formula, symmetry, case, theory, remark, result
Si(100)-(2×1) surface with every surface dimer terminated by one Cl per atom, -, "etch step (*Si)2GeCl2 + HCl(g) → (*Si)GeCl3 + *SiH (HCl breaking the Ge-Si back bond; once the site has reacted with 1 Cl2; Ge in place of the reacting Si atom), cell area 1.18 nm²", HSE06-D3(BJ)//r2SCAN+rVV10, not checked against measurements; includes the strain of a crowded layer, "E_ads before reaction (negative = bound) -0.27 eV; energy of reaction, separated reactants to product -0.65 eV"
Al/Co-terminated CoAl(110) with one outermost Al atom replaced by Ga, -, -, rev-vdW-DF2, -, height h of Ga above the top atoms of the bare surface 0.10 Å; displacement Δr of Ga from its nominal lattice site 0.10 Å; d_min(Ga–Co) 2.46 Å; d_min(Ga–Al) 2.84 Å; Ga Bader charge 0.10 e; largest shift in a host atom's position 0.02 Å
free pair of neutral hydrogen and phosphorus atoms, -, "lowest-energy state found, classical scattering from the repulsive branch, P incident on H at rest, as a function of laboratory energy", scalar-relativistic r2SCAN, not checked against measurements, −(1/N)(dE/dx)_n at E = 3173 eV 141 eV Å²; −(1/N)(dE/dx)_n at E = 9518 eV 156 eV Å²; −(1/N)(dE/dx)_n at E = 31728 eV 143 eV Å²; −(1/N)(dE/dx)_n at E = 95184 eV 108 eV Å²
Sn substituting for Al at the Σ5 (310)[001] symmetric tilt grain boundary in θ-CuAl2, -, solute coverage of one atom per 0.91 nm², DFT-PBEsol, not checked against measurements, "solute-induced change in the work of separation per solute atom in the Rice-Wang model, lowest-energy site on either fracture surface (negative = embrittling) -0.79 eV"
OH-covered wurtzite CoO(0001) (5.7 bridging OH/nm²) as a model for the native oxide on Co, -, "reaction [C2H3O2]* + Ru(EtCp)2 → EtCp* + [C2H3O2]Ru(EtCp)* (Ru(EtCp)2 = bis(ethylcyclopentadienyl)ruthenium) at a full inhibitor layer of acetic acid (bound by AcOH + OH* → C2H3O2* + H2O; 5.7 per nm²), in-plane cell area 1.40 nm², pressure of the gas 10 Pa", transition-state theory on rev-vdW-DF2//r2SCAN+rVV10, "not checked against measurements; from a constrained structure, not a true saddle; this method nearly closes the oxide's gap; with estimated vibrations", "log10 k_fwd (k_fwd in s⁻¹, adsorbed reactant) at 250 °C -29.1"
In2O3 with an amorphous structure, -, "O atom (of a hydroxyl; neighbours In at 2.24 Å (which has 6 O), In at 2.27 Å (6 O); H at 0.985 Å; 0.99 Å from the defect) at interstitial H (charge -1; as a hydroxyl; nearest metals In at 2.6 Å, In at 2.7 Å, In at 3.0 Å, In at 3.1 Å and In at 3.2 Å)", DFT-r2SCAN, "not checked against measurements; a learned potential made the glass; it may ionize in a larger cell; metals trap two of the electrons, and in HSE06 such forms are almost never as stable as charge +1; includes a lasting rearrangement of the glass; without the cell's charged background, about 0.2 eV higher per unit of positive charge; with the core hole its sign may differ", initial-state O 1s core-level shift (CLS) from the mean O binding energy in the defect-free film 0.71 eV; initial-state chemical shift of the O 1s XPS binding energy from the same atom's defect-free value 1.16 eV
Mo(NH)Cl4(a) + H(a) → Mo(NH)Cl3(a) + HCl(a) step on a β-Mo2N(001) slab with both Mo and N in the terminating layer, -, -, RPBE//rev-vdW-DF2, "close to its periodic image, so may depend on the cell's size; only an estimate, as no saddle converged", Ea relative to separately adsorbed reactants 3.02 eV
"atomic F adsorbed on bare Si0.5Ge0.5(100), with buckled dimers (p(2×2))", -, θ = 0.82 nm⁻², RPBE-D3//r2SCAN+rVV10, the same calculation in r2SCAN+rVV10 missed its lab check; one random arrangement of the alloy, adsorption energy E_ads (negative = exothermic) -5.05 eV; E(adsorbate/surface) − E(surface) − ½E(F2) -4.07 eV
"antipolar orthorhombic (Pbca) Hf0.5Zr0.5O2 doped with 6.25 cat.% La, charge-compensated by oxygen vacancies on 1.56% of the O sites", -, "Hf15Zr15La2O63 SQS supercell, one configuration, matched to the polar phase's (111) plane at +3% biaxial strain, own lowest-energy orientation", HSE06 on r2SCAN+rVV10 geometries, not checked against measurements, energy above the polar Pca2_1 film -6.4 meV per formula unit
sinoite (Si2N2O), -, "Al substituting for Si, charge +1, spin 1, about C1 symmetry, nucleus: Si with 1 O at 1.61 Å and 3 N at 1.70 to 1.76 Å, 1.76 Å from the atom with the most spin", PBEsol on HSE06 geometries, the isotropic part lacks core polarization, A_iso(²⁹Si) 7.81 MHz; anisotropic part b of the silicon-29 hyperfine interaction (where A∥ = a + 2b) -0.11 MHz
monoclinic HfO2, "P21/c, #14", "complex formed by a vacant O site and Ti substituting for Hf, charge -1, spin 1/2, on the O site with 3 Hf at a mean 2.08 Å, about C1 symmetry, nucleus: Hf with 7 O at 2.05 to 2.24 Å, 3.55 Å from the atom with the most spin", DFT-HSE06, hardly checked against measurements for such a metal; the isotropic part lacks core polarization, A_iso(¹⁷⁷Hf) 7.04 MHz; ¹⁷⁷Hf dipolar HFC A_dip (A∥ = A_iso + 2A_dip) -0.27 MHz
Ru, P63/mmc, Pd on Ru's site at the coherent twin boundary on (10-11), RPBE on r2SCAN geometries, not checked against measurements, "segregation energy at the smaller site in the fault plane (negative = bound) -0.037 eV; minimum segregation energy among sites near the fault, negative if attractive -0.100 eV"